compound  system  functional  remark  shortest lattice parameter [Å]  intermediate lattice parameter [Å]  length of the longest unit-cell vector [Å]  volume per formula unit [Å3]  maximum displacement from an ideal lattice site [Å]
anatase cell of 8 TiO2 units with 1 Zn and 1 W occupying Ti positions  most stable ordering identified (P-42m), optimized at zero stress  r2SCAN+rVV10  not checked against measurements  3.780  3.780  9.697  34.64  0.10
Er-doped α-PbO2-type TiO2 (2 Er_Ti + 1 V_O per 12 f.u.)  minimum-energy configuration among those examined, symmetry P1, at zero applied stress  r2SCAN+rVV10  not checked against measurements; the α-PbO2-type cell is partly reconstructed; the α-PbO2-type cell's phonons weren't tested  4.640  5.018  5.561  32.33  0.67
(Sc, H) co-doped anatase TiO2 (2 Sc_Ti + 2 H_i in 8 f.u.)  most stable ordering identified (P-1), optimized at zero stress  r2SCAN+rVV10  not checked against measurements  3.825  3.825  9.795  35.82  0.51
SrSnO3 in its ilmenite form  R-3, stress-free  r2SCAN+rVV10  not checked against measurements; the ilmenite-type cell's phonons weren't tested  5.601  5.601  16.105  72.91  0.14
anatase TiO2 with 2 Zn for Ti and 4 Ta for Ti in 12 formula units  lowest arrangement found, stress-free, space group P-1  r2SCAN+rVV10  not checked against measurements  3.810  3.811  9.902  35.95  0.17
α-PbO2-structured TiO2 with 1 Ti replaced by La and 1 O replaced by F in a cell of 8 formula units  minimum-energy configuration among those examined, symmetry P1, at zero applied stress  r2SCAN+rVV10  not checked against measurements; the α-PbO2-type cell is partly reconstructed; the α-PbO2-type cell's phonons weren't tested  4.700  4.970  5.551  32.33  1.02
Ga/Mo-substituted TiO2 with the α-PbO2 crystal structure (2 Ti-site Ga and 1 Ti-site Mo per 8 f.u.)  minimum-energy configuration among those examined, symmetry C2, at zero applied stress  r2SCAN+rVV10  not checked against measurements; the α-PbO2-type cell's phonons weren't tested  4.544  4.880  5.538  30.70  0.21
α-PbO2-type GeO2  stress-free, space group Pbcn  r2SCAN+rVV10  not checked against measurements; the α-PbO2-type cell's phonons weren't tested  4.304  4.772  5.323  27.33  0.07
YAlO3 in its ilmenite form  R-3, stress-free  r2SCAN+rVV10  not checked against measurements; the ilmenite-type cell's phonons weren't tested  5.196  5.196  14.350  55.91  0.10
scandium-doped TiO2 anatase (2 Sc in place of titanium and 1 vacant oxygen site in 16 formula units)  unstressed, most stable arrangement identified, Pm space group  r2SCAN+rVV10  not checked against measurements  3.786  3.793  9.717  34.89  0.44
anatase TiO2 with 1 In for Ti and 1 Cl for O in 8 formula units  lowest arrangement found, stress-free, space group P1  r2SCAN+rVV10  not checked against measurements; functionals give different forms of the anatase cell  3.734  4.337  9.341  37.81  0.64
anatase TiO2 with 1 Mg for Ti and 2 F for O in 16 formula units  lowest arrangement found, stress-free, space group C2  r2SCAN+rVV10  not checked against measurements  3.782  3.782  9.544  34.13  0.15
Ge-substituted α-PbO2-type TiO2 (7 Ge_Ti per 8 f.u.)  single SQS, zero stress, space group C2  r2SCAN+rVV10  not checked against measurements; the α-PbO2-type cell's phonons weren't tested  4.345  4.785  5.340  27.75  0.09
α-PbO2-type TiO2 with 1 Er for Ti and 1 Ta for Ti in 8 formula units  lowest arrangement found, stress-free, space group C2  r2SCAN+rVV10  not checked against measurements; the α-PbO2-type cell is partly reconstructed; the α-PbO2-type cell's phonons weren't tested  4.644  4.961  5.411  31.11  0.66
anatase TiO2 with 1 Sc for Ti and 1 interstitial H in 8 formula units  lowest arrangement found, stress-free, space group Cm  r2SCAN+rVV10  not checked against measurements  3.796  3.806  9.665  34.91  0.51
4H polytype of BaSnO3  P31c, stress-free  r2SCAN+rVV10  not checked against measurements; the 4H hexagonal cell's phonons weren't tested  5.895  5.895  9.973  75.05  0.30